First-principles data

orthorhombic BiSb3Te6 (space group Imm2) was studied in r2SCAN, where its density of states within about 0.2 eV of the Fermi level equals 0.636 states/eV per atom.
LaMnTiGe2 (space group I-4m2) was studied in BEEF-vdW (remark: doubtful), where its density of states within about 0.2 eV of the Fermi level equals 0.636 states/eV per atom, its spin polarisation near the Fermi level equals -36.90 % and its largest spin moment on one atom equals 2.517 μB.
orthorhombic FeLiN (space group Pmn21) was studied in LDA, where its density of states within about 0.2 eV of the Fermi level equals 0.392 states/eV per atom.
A (11-20) film of Sc2InS (about 9 Å thick (on the ordered crystal's own axes)) was studied in HSE06, where its density of states within about 0.2 eV of the Fermi level equals 0.503 states/eV per atom.
Within vdW-DF3-opt1, tetragonal CuTa (space group P4/nmm) is found to have a density of states within about 0.2 eV of the Fermi level of 0.768 states/eV per atom and a mean Fermi velocity of 4.507 10⁵ m/s.
The (110) surface of CoPt2 (space group I4/mmm) (7.6 Å film) was studied in GAM, where its density of states within about 0.2 eV of the Fermi level equals 1.268 states/eV per atom, its spin polarisation near the Fermi level equals -65.45 % and its largest spin moment on one atom equals 2.215 μB.
A (001) film of Sr3Rh4Zn2 (about 8 Å thick (on the ordered crystal's own axes), with Ir for the outermost Rh) was studied in PBEsol (remark: doubtful), where its density of states within about 0.2 eV of the Fermi level equals 1.059 states/eV per atom.
orthorhombic CuLa3 (space group Imm2) was studied in r2SCAN, where its density of states within about 0.2 eV of the Fermi level equals 1.075 states/eV per atom and its mean Fermi velocity equals 2.689 10⁵ m/s.
Within r2SCAN+rVV10, the (001) surface of tetragonal Co2Ge (space group P4/nmm) (17.5 Å thick film) is found to have a density of states within about 0.2 eV of the Fermi level of 0.722 states/eV per atom, a spin polarisation near the Fermi level of -39.05 % and a largest spin moment on one atom of 1.628 μB.
The (11-20) surface of hexagonal BiInSc4N2 (space group P-6m2) (8.2 Å thick film) was studied in r2SCAN+SOC, where its density of states within about 0.2 eV of the Fermi level equals 0.621 states/eV per atom.
Within r2SCAN, the (100) surface of tetragonal Sc2Y2CSb2 (space group I4/mmm) (4.4 Å thick film) is found to have a density of states within about 0.2 eV of the Fermi level of 1.147 states/eV per atom.
Within r2SCAN, the (100) surface of orthorhombic GaCu2Y2 (space group Cmmm) (8.1 Å thick film) is found to have a density of states within about 0.2 eV of the Fermi level of 0.791 states/eV per atom.
Within N12, a (100) film of Ag2Sn (about 7 Å thick, with In for the outermost Sn) (remark: doubtful) is found to have a density of states within about 0.2 eV of the Fermi level of 0.391 states/eV per atom.
Within LDA, the (001) surface of monoclinic Sn4Cu2Ni (space group C2/m) (10.3 Å thick film) is found to have a density of states within about 0.2 eV of the Fermi level of 0.391 states/eV per atom.
trigonal Mo3W4Nb2 (space group P-3m1) was studied in WC, where its density of states within about 0.2 eV of the Fermi level equals 0.499 states/eV per atom.
The (11-20) surface of hexagonal NbTiZr2N4 (space group P-6m2) (6.1 Å thick film) was studied in r2SCAN, where its density of states within about 0.2 eV of the Fermi level equals 0.383 states/eV per atom.
The (100) surface of tetragonal InPd2SrSi (space group P4/nmm) (4.3 Å thick film) was studied in PBEsol (remark: doubtful), where its density of states within about 0.2 eV of the Fermi level equals 0.418 states/eV per atom.
Within LDA, monoclinic Pd4PtTa2 (space group C2/m) is found to have a density of states within about 0.2 eV of the Fermi level of 0.548 states/eV per atom.
The (11-20) surface of hexagonal Co3Ir (space group P-6m2) (6.4 Å thick film) was studied in HSE06, where its density of states within about 0.2 eV of the Fermi level equals 0.224 states/eV per atom, its spin polarisation near the Fermi level equals 12.02 % and its largest spin moment on one atom equals 2.279 μB.
The (010) surface of monoclinic GaAu2Te3 (space group Cc) (19.7 Å thick film) was studied in TASK, where its density of states within about 0.2 eV of the Fermi level equals 0.418 states/eV per atom.
Within HISS, the (001) surface of monoclinic Ti2CoS4 (space group C2/m) (15.3 Å thick film) is found to have a density of states within about 0.2 eV of the Fermi level of 0.254 states/eV per atom.
Within r2SCAN+SOC, the (100) surface of tetragonal Zn2AuMg (space group I-4m2) (10.1 Å thick film) is found to have a density of states within about 0.2 eV of the Fermi level of 0.310 states/eV per atom.
The (100) surface of tetragonal SnIr2LaSb (space group P4/nmm) (8.8 Å thick film) was studied in PBEsol, where its density of states within about 0.2 eV of the Fermi level equals 0.645 states/eV per atom.
Within PBEsol, a (001) film of La3Pt3P2 (about 8 Å thick (on the ordered crystal's own axes), with Pd for the outermost Pt) is found to have a density of states within about 0.2 eV of the Fermi level of 0.544 states/eV per atom.